r2SCAN meta-GGA run on orthorhombic VZrS2 [Pmma, No. 51] finished: theoretical density = 5.142 g/cm^3, nearest-neighbor distance averaged over all atoms = 2.535 Å, a-axis length = 6.593 Å, b = 3.418 Å, c-axis lattice parameter = 5.911 Å, mean distance d_avg of the 6 nearest atoms from the V site = 2.526 Å
r2SCAN meta-GGA run on Nb4CoPt3Al4 [Pm] finished: theoretical density = 10.06 g/cm^3, nearest-neighbor distance averaged over all atoms = 2.513 Å, a-axis length = 6.586 Å, b = 3.768 Å, c-axis lattice parameter = 7.475 Å, β (conventional cell) = 90.63 deg
DFT (PBEsol) run on FeCoPd4Cu10 [C2/m] finished: theoretical density = 9.899 g/cm^3, nearest-neighbor distance averaged over all atoms = 2.495 Å, a-axis length = 5.610 Å, b = 15.40 Å, c-axis lattice parameter = 5.143 Å, β (conventional cell) = 117.4 deg
DFT (PBEsol) run on tetragonal GdSBr [P4/nmm, No. 129] finished: theoretical density = 6.514 g/cm^3, nearest-neighbor distance averaged over all atoms = 2.778 Å, a-axis length = 4.298 Å, c-axis lattice parameter = 7.430 Å, mean distance d_avg of the 8 nearest atoms from the Br site = 3.012 Å [lab value: GdSBr (monoclinic, P21/c): density = 5.62 g/cm³ (X-ray density)]
r2SCAN meta-GGA run on orthorhombic PbSnGe2 [Pmc21, No. 26] finished: theoretical density = 6.474 g/cm^3, nearest-neighbor distance averaged over all atoms = 2.674 Å, a-axis length = 4.389 Å, b = 7.614 Å, c-axis lattice parameter = 7.232 Å, mean distance d_avg of the 4 nearest atoms from the Pb site = 2.732 Å
DFT (PBEsol) run on trigonal Cr2InAlO8 [P-3m1, No. 164] finished: theoretical density = 3.628 g/cm^3, nearest-neighbor distance averaged over all atoms = 1.755 Å, a-axis length = 5.338 Å, c-axis lattice parameter = 6.934 Å, mean distance d_avg of the 6 nearest atoms from the Al site = 1.880 Å
DFT (PBEsol) run on VCuO2 [P63/mmc] finished: theoretical density = 6.148 g/cm^3, nearest-neighbor distance averaged over all atoms = 1.893 Å, a-axis length = 2.739 Å, c-axis lattice parameter = 12.18 Å, mean distance d_avg of the 6 nearest atoms from the V site = 1.972 Å
DFT (PBEsol) run on monoclinic ZnNiY2O6 [C2/m, No. 12] finished: theoretical density = 6.215 g/cm^3, nearest-neighbor distance averaged over all atoms = 1.952 Å, a-axis length = 9.167 Å, b = 5.220 Å, c-axis lattice parameter = 5.349 Å, β (conventional cell) = 123.8 deg